- freestanding (100)-oriented ZrO₂ thin film 2 cation layers thick, cut from the ferroelectric orthorhombic Pca2_1 phase, polar axis c, in-plane lattice relaxed, with areas as cut, bare: r²SCAN+rVV10 (remark: not checked against measurements; the film left that phase as it relaxed, and what it became depends on the search; the k-mesh can miss a band edge) mean ionization potential (IP) of the top and bottom surfaces 8.59 eV, electron affinity referenced to the mean vacuum level of the two surfaces 3.51 eV, calculated band gap (counting any surface states) 5.1 eV
- freestanding (011)-oriented HfO₂ thin film 8 cation layers thick, cut from the ferroelectric orthorhombic Pca2_1 phase, polar axis c, with 1 H2O taken up on each face per 37 Å² cell: r²SCAN+rVV10 (remark: the same calculation in HSE06 missed its lab check; sensitive to the arrangement of H; the k-mesh can miss a band edge) ionisation energy from the bulk band edge (polarisation's positive face) 5.83 eV, ionization energy from the bulk VBM at the negative polar surface 8.22 eV